Q: What does HSE06 on r2SCAN geometries give for an O atom (bonded to 2 In, 1 Ga and 1 Zn; to 3 In without the defect; 3.66 Å from the defect) at interstitial H (charge -1; as a hydroxyl; nearest metals Ga at 2.3 Å, Zn at 2.6 Å, In at 2.8 Å, In at 2.8 Å and Zn at 2.9 Å) in low-density non-crystalline InGaZnO₄ (mass density 5.53 g/cm³) (remark: such values missed their lab check; a learned potential made the glass; it may ionize in a larger cell; metals trap two of the electrons, and in HSE06 such forms are almost never as stable as charge +1; includes a lasting rearrangement of the glass; the sign means little, as η is near 1)?
A: The quadrupole coupling C_Q of ¹⁷O is -1.97 MHz.